Simulation summary

- VNbAs2Br2 (Cm, monoclinic), 2D sheet, 2-layer: PBE+D3(BJ) energy of cleavage 0.58 J/m2
- MoSTe (R3m, rhombohedral), 2D sheet, 4-layer: DFT-LDA energy of cleavage 0.45 J/m2
- MoReS3Se (Pm, monoclinic), 2D sheet, 2-layer: r²SCAN+D3(BJ) energy of cleavage 0.49 J/m2
- B2CTe (R3m), sheet, 2 layers: rev-vdW-DF2 energy of cleavage 0.64 J/m2
- TiSnS2Se2 (Cm, monoclinic), 2D sheet, 2-layer: PBE+D3(BJ) energy of cleavage 0.38 J/m2
- InGaS2 (P-3m1, trigonal), 2D sheet, 1 monolayer: CHGNet 0.3.0+D3(BJ) (machine-learned potential) energy of cleavage 0.37 J/m2
- WMo2Se6 (Cm), sheet, 2 layers: PBE+D3(BJ) energy of cleavage 0.57 J/m2
- boron monoarsenide (P63/mmc, hexagonal), 2D sheet, 1 monolayer: rev-vdW-DF2 energy of cleavage 0.32 J/m2
- AgP2BiSe6 (R-3), sheet, 3 layers: PET-OMat-S+D3(BJ) (machine-learned potential) energy of cleavage 0.35 J/m2
- InGaSe2 (R3m, rhombohedral), 2D sheet, 1 monolayer: BLYP+D3(BJ) energy of cleavage 0.60 J/m2
- nickel(II) selenide (P4/nmm, tetragonal), 2D sheet, 2-layer: PBE+D3(BJ) energy of cleavage 0.87 J/m2
- Hf2ZrSe6 (C2/m, monoclinic), 2D sheet, 2-layer: PET-OMat-S+D3(BJ) (machine-learned potential) energy of cleavage 0.45 J/m2
- MgNSe3 (R-3, rhombohedral), 2D sheet, 2-layer: PBE+D3(BJ) energy of cleavage 0.45 J/m2
- CdI2-type tin(IV) selenide, 2D sheet, 2-layer: PBE+D3(BJ) energy of cleavage 0.37 J/m2
- 4H-tin(IV) sulfide, 2D sheet, 1 monolayer: PBE+D3(BJ) energy of cleavage 0.32 J/m2
- Ga4SeS3 (Cm, monoclinic), 2D sheet, 2-layer: PBEsol+D3 energy of cleavage 0.39 J/m2